DFT results

At the DFT (r2SCAN) level, La3Pd4Ga4 in Immm shows an atomic volume of 21.6 Å^3/atom. According to hybrid DFT (HSE06), a Sc3NiAu2(10-10) slab in P-3m1 (film thickness 8.0 Å) (remark: doubtful: it includes the strain energy of another functional's geometry) has a surface energy per unit area of 1.34 J m⁻². At the DFT (r2SCAN) level, a MgMnAu2(1 1 0) slab in P4/mmm (film thickness 4.5 Å) shows a surface energy per unit area of 1.00 J m⁻². According to DFT (r2SCAN), the (100) surface of Y2RhSi2 in P4/mbm (9.7 Å film) has a surface energy per unit area of 1.58 J m⁻². At the vdW-DF level, an ultrathin sheet of SrInBF6 in P1 (2-layer-thick film) (remark: doubtful) shows an ionization potential of 7.32 eV. At the HSEsol level, a (100)-oriented film of CsAgBr2 (approximately 10 Å thick, with Au on the outermost Ag sites) shows a CBM depth below vacuum of 2.95 eV. At the vdW-DF2 level, the P_O defect (next to 4 Sn) in a sheet of Sn3CuO4 (substitution level 1/16) (remark: doubtful) shows a work function of 5.14 eV. According to SG4, the Al_Ge defect (site 3 of 6) in SnGe5 in P-4m2 (substitution level 1/20) has a ΔE_sub of 0.36 eV. At the DFT (r2SCAN) level, the Zn_Mo defect in alpha-MoB2 (substitution level 1/8) shows an electronic DOS in a window of about ±0.4 eV centered on the Fermi energy of 0.418 states/eV per atom. At the DFT (r2SCAN) level, an Al3PAs2(1 0 0) slab in I-4m2 (film thickness 4.0 Å) shows a CBM depth below vacuum of 3.68 eV. According to hybrid DFT (HSE06), the (110) surface of Ni3AsS in Pmc21 (9.5 Å film) has a work function of 5.02 eV. According to hybrid DFT (HSE06), Cu7GaAl4 in P-1 has an electronic DOS in a window of about ±0.4 eV centered on the Fermi energy of 0.179 states/eV per atom. According to DFT (LDA), a Zr6Al2P(10-10) slab in P-62m (film thickness 13.0 Å) has a work function of 3.95 eV. According to DFT (r2SCAN), CdBeHg2Te4 in I-42m has a formation energy from the elements of -0.34 eV/atom. At the DFT (r2SCAN) level, Mn4Cr3Ru in Pmmm (remark: doubtful) shows a magnetic moment of 0.71 μB/atom. At the r²SCAN+rVV10 level, the P_S defect (next to 5 Pb and 1 Sn) in Pb3Sn2S3Te2 in Cm (substitution level 1/9) (remark: doubtful) shows a ΔE_sub of 1.53 eV.